The etch step *Zr + *OH + HI(g) → *Zr-I + H2O(g) (HI turning OH into H2O) on monoclinic-phase ZrO₂(001) hydroxylated to 7.5 bridging OH per nm² (1.07 nm² cell) was studied in r2SCAN+rVV10, where its position of the slab's highest occupied electronic level after the step and loss of any gaseous product (vacuum level set to zero) equals -6.22 eV, its lowest unoccupied eigenvalue of the reacted slab, referenced to the vacuum level, with no gas-phase products present equals -3.41 eV and its change in perpendicular dipole moment per cell from the starting surface to the end of the step (positive towards the vacuum, any evolved gas removed) equals -0.42 e Å.
Within r2SCAN with semicore states, an O atom (bonded to 2 In, 1 Ga and 1 Zn at 1.89 to 2.39 Å) in amorphous indium gallium zinc oxide with an atomic ratio of In:Ga:Zn = 3:1:1 (defect-free, quenched sample 5) (remark: such values missed their lab check; a learned potential made the glass) is found to have an oxygen-17 quadrupolar coupling C_Q of 4.40 MHz.
Within PBEsol on r2SCAN geometries, vacancy-mediated chromium diffusion in ditantalum nitride [P3̄1m, no. 162] (on Ta's site, paired with a vacancy of Ta) is found to have a Cr magnetic moment at the saddle point of 0 Bohr magnetons.
Interstitial Pd in tetragonal BaTiO3 [P4mm] was studied in HSE06 (remark: the perfect host is probably unstable at 0 K; a lower state may be missing; less sure for a partly filled d or f shell; the host's gap is unsure; this method missed its lab check), where its ε(2+/+) − E_v equals 2.93 eV, its E_c − ε(2+/+) equals 0.42 eV, its ε(+/0) − E_v equals 3.22 eV and its E_c − ε(+/0) equals 0.13 eV.
Within LAK on r2SCAN geometries, an O atom (bonded to 1 Ga and 3 Zn; to 1 Ga and 2 Zn without the defect; 3.44 Å from the defect) at interstitial H (charge +1; as a hydroxyl; nearest metals Zn at 2.4 Å, Zn at 2.4 Å, Zn at 2.5 Å, Zn at 2.7 Å and In at 2.7 Å) in amorphous indium gallium zinc oxide with an atomic ratio of In:Ga:Zn = 1:1:4 (remark: such values missed their lab check; a learned potential made the glass) is found to have an oxygen-17 quadrupolar coupling C_Q of 1.60 MHz.
one H atom on free-standing monolayer h-BN with a six-atom hole (one ring) whose 6 rim atoms each carry one H was studied in rev-vdW-DF2 on r2SCAN+rVV10 geometries (remark: barely checked against measurements), where its atomic binding energy at the strongest binding site (free-atom reference, exothermic positive) equals 0.65 eV, its E_ads(½ H₂) at the deepest site equals 1.78 eV and its ΔE vs a pristine-sheet adatom (deepest site) equals -0.57 eV.
Within PBEsol on rescaled r2SCAN geometries, Ar trapped at a vacancy of N in zirconium mononitride [Fm3̄m, no. 225] (Ar next to 6 Zr and 12 N, including the vacancy's formation, Ar taken from Ar gas, removed N referred to the pure element) (remark: not checked against measurements) is found to have a solution energy E_sol excluding zero-point energy of 11.07 eV and a solution energy with zero-point vibrational energy (ZPVE) evaluated at the r2SCAN level of 11.11 eV.
A defect pair of an arsenic atom occupying a germanium lattice site and a silicon atom occupying a germanium lattice site (As_Ge–Si_Ge) in rutile germanium oxide (charge 0, spin 1/2, about C2v symmetry, nucleus: O with 2 Ge at 1.86 to 1.88 Å and 1 As at 1.95 Å, 1.95 Å from the atom with the most spin, mean of 2 alike) was studied in PBEsol on HSE06 geometries (remark: this charge is never the stable one), where its isotropic ¹⁷O HFCC equals -100 MHz, its A_dip(¹⁷O) (A∥ = A_iso + 2A_dip) equals -8.64 MHz, its eQV_zz/h at the ¹⁷O nucleus equals 8.00 MHz and its Voronoi atomic spin population ρ equals 0.061 electrons.
An O atom (neighbours In at 2.06 Å (which has 4 O), In at 2.15 Å (6 O), In at 2.29 Å (6 O); 2.64 Å from the defect) at interstitial H (charge -1; as H on metal; nearest metals Zn at 1.8 Å, In at 2.0 Å, In at 2.1 Å, Zn at 2.9 Å and Zn at 2.9 Å) in a-InZnO (In:Zn = 1:2) was studied in r2SCAN ΔSCF (remark: not checked against measurements; a learned potential made the glass; usually not the lowest form at this charge; includes a lasting rearrangement of the glass; without the cell's charged background, about 0.2 eV higher per unit of positive charge), where its E_B(O 1s) − ⟨E_B(O 1s, defect-free film)⟩ equals -0.79 eV.
polar orthorhombic (space group No. 29) HfO₂ with Ca on 3.12% of cation sites, compensating V_O on 1.56% and uncompensated V_O on 1.56% of O sites (stress-free, one quasi-random Hf31CaO62 cell, single domain, axis 1 the long one and 3 along the polarization as counted from fluorite) was studied in PBEsol (remark: not checked against measurements), where its piezoelectric modulus e33 equals -1.31 C/m², its piezoelectric modulus e31 equals -1.22 C/m², its piezoelectric modulus e32 equals -1.31 C/m², its piezoelectric modulus e15 equals -0.17 C/m² and its piezoelectric modulus e24 equals 0.67 C/m².
Within r2SCAN-D4/SMD//B3LYP-D4, the aqueous cleavage of the Si-C bond of SiF3-C2H5 (a cluster model of a low-k film, as made or after a plasma) by HF2⁻ (3 further explicit waters, etchant at 1 mol/L, associative path) (remark: this method missed its lab check) is found to have a Gibbs free energy change from the separated reactants to the product complex at 25 °C of -104.0 kJ mol⁻¹.
Within optB88-vdW//rev-vdW-DF2, the elementary step Ir(acac)3* → Ir(CH₃C(O)CC(CH₃)O)(acac)2* + H* on Ir(211) with 5.5 O nm⁻² preadsorbed (1.82 nm² cell, acac: acetylacetonate) (remark: the same calculation in rev-vdW-DF2 missed its lab check on clean surfaces' barriers; the layer rearranges into a higher form than its reference, and a lower one may exist; the search may have missed a lower arrangement of the layer; any barrier to entering the layer is left out) is found to have an apparent activation energy relative to the gas-phase reactant of -1.02 eV.
An O atom (bonded to 3 In and 1 Zn; 2.94 Å from the defect) at an O vacancy holding one H (charge +1; as H on metal; the missing O was bonded to 2 In and 2 Zn; nearest metals Zn at 1.8 Å, In at 2.2 Å, In at 2.2 Å, Zn at 2.9 Å and Zn at 3.5 Å) in amorphous In-Ga-Zn oxide (In:Ga:Zn = 5:1:3) was studied in LAK on r2SCAN geometries (remark: such values missed their lab check; a learned potential made the glass), where its oxygen-17 quadrupolar coupling C_Q equals 2.55 MHz.
Within HSE06, a defect pair of a calcium atom occupying an aluminum lattice site and a hydrogen interstitial (Ca_Al–Hᵢ) in aluminum nitride (net spin 1 μB at charge +1 and 0 μB at charge 0) (remark: such values missed their lab check) is found to have a full width at half maximum of the emission band at 0 K for electron capture at charge +1 of 0.55 eV.
Within RPBE//rev-vdW-DF2, atomic I adsorbed on Ru/Si-terminated CsCl-type RuSi(110) precovered with 3.1 PF3 per nm² (0.97 nm² cell) (remark: the same calculation in rev-vdW-DF2 missed its lab check on clean surfaces) is found to have an adsorption energy ΔE_ads (exothermic negative) of -1.87 eV and a coverage-induced change in adsorption energy from the clean surface (positive if weaker) of 0.24 eV.
Within r2SCAN+rVV10 on rev-vdW-DF2 geometries, an ordered monolayer of the phosphonic acid C12H27O3P (R-PO(OH)2 → RPO3H* + H*, R = dodecyl, H* on a surface anion) on bare MgO(100) (4.55 molecules per nm², 2 per cell) (remark: not checked against measurements; protons moved, so the layer isn't quite the equation's product; the molecules pull a cation off the surface, and may etch it) is found to have a per-molecule reaction energy ΔE_r (from the uncoated surface and gaseous reactant, ΔE_r < 0 favorable) of -3.82 eV.
Within HSE06, a defect pair of an oxygen monovacancy and an oxygen monovacancy (V_O–V_O) in theta-aluminium oxide (charge -1, spin 1/2, on the O site with 3 Al at a mean 1.83 Å and the O site with 3 Al at a mean 1.79 Å, about C1 symmetry) is found to have a combined contribution of all aluminum atoms to the net spin magnetisation of 0.72 electrons and a combined contribution of all oxygen atoms to the net spin magnetisation of 0.28 electrons.
Within PBEsol, the band of the Hf-O stretch of OH bonded to Hf (one mode per cell) at the reacting site after the step (O)2Hf(NEtMe)2* + H2O → (O)2Hf(NEtMe)(OH)* + HNEtMe (earlier: Hf(NEtMe)4 binds at O-H and loses NEtMe as HNEtMe, then the grafted group loses NEtMe as HNEtMe to another O-H) on a-SiO₂ surface at a coverage of 4.1 OH/nm² (1.5 nm² cell) (remark: one small patch, and a learned potential made the glass; the product may have lower forms) is found to have an average interatomic distance in the bonds that stretch of 1.924 angstrom.
Within PBEsol, the tetragonal polymorph of HfO₂ (P42/nmc) with 3.12% of its cation sites taken by Si and 3.12% by Ce (stress-free, one quasi-random Hf30SiCeO64 cell) (remark: the same calculation in r2SCAN+rVV10 missed its lab check; the tetragonal cell is distorted, and is tetragonal only on average) is found to have a mean strain-clamped static permittivity, electronic plus ionic of 28.5, a lowest principal static κ at fixed strain of 20.0, an intermediate principal value of the clamped static dielectric tensor of 30.0 and a largest principal static dielectric constant at fixed strain of 35.5.
An O atom (of a hydroxyl; neighbours Zn at 1.95 Å (which has 5 O), In at 2.10 Å (6 O); H at 0.983 Å; 0.98 Å from the defect) at interstitial H (charge +1; as a hydroxyl; nearest metals Zn at 2.3 Å, In at 2.6 Å, Ga at 2.8 Å, Zn at 2.9 Å and Ga at 2.9 Å) in amorphous In-Ga-Zn oxide (In:Ga:Zn = 1:3:2) was studied in r2SCAN with a full core hole (remark: such values missed their lab check; a learned potential made the glass; includes a lasting rearrangement of the glass), where its O K-edge absorption onset shift relative to the same atom without the defect equals 1.88 eV and its O K-edge XAS centroid shift vs. the same atom in the defect-free structure equals 0.66 eV.
Within HSE06 on r2SCAN geometries, an O atom (bonded to 1 Ga and 3 Zn; 3.97 Å from the defect) at an O vacancy with one H 2.3 Å away (charge -1; as H on metal; the missing O was bonded to 1 Ga and 3 Zn; the metals nearest to the vacant site are Zn at 1.3 Å, Ga at 1.5 Å, Zn at 2.0 Å, Zn at 2.4 Å and Zn at 3.5 Å) in a-GaZnO (Ga:Zn = 1:5) (remark: such values missed their lab check; a learned potential made the glass; metals trap two of the electrons, and in HSE06 such forms are almost never as stable as charge +1) is found to have an oxygen-17 quadrupolar coupling C_Q of 4.89 MHz.
Within rev-vdW-DF2, the reaction NiCp2* → Ni(Cp)* + (Cp)* on Ni/Si-terminated NiSi(111) precovered with 7.8 Ni per nm² (1.54 nm² cell) (remark: this method missed its lab check on clean surfaces' barriers; an adsorbate's ring lies on the surface, and has nearly left its metal) is found to have an activation energy from the adsorbed reactant of 0.05 eV.
Within LAK on r2SCAN geometries, an O atom (bonded to 2 Ga and 1 Zn; 2.84 Å from the defect) at an O vacancy holding one H (charge -1; as H on metal; the missing O was bonded to 1 Ga and 3 Zn; nearest metals Ga at 1.8 Å, Zn at 2.0 Å, Zn at 2.0 Å, Zn at 2.6 Å and In at 3.3 Å) in amorphous indium gallium zinc oxide with an atomic ratio of In:Ga:Zn = 1:3:6 (remark: such values missed their lab check; a learned potential made the glass; it may ionize in a larger cell; metals trap two of the electrons, and in HSE06 such forms are almost never as stable as charge +1) is found to have an oxygen-17 quadrupolar coupling C_Q of 3.99 MHz.
Within LAK on r2SCAN geometries, an O atom (bonded to 3 In; 2.67 Å from the defect) at interstitial H (charge -1; as H on metal; nearest metals In at 1.9 Å, In at 2.1 Å, In at 2.9 Å, In at 3.3 Å and In at 3.4 Å) in a-In₂O₃ (remark: such values missed their lab check; a learned potential made the glass; usually not the lowest form at this charge) is found to have an oxygen-17 quadrupolar coupling C_Q of 3.94 MHz.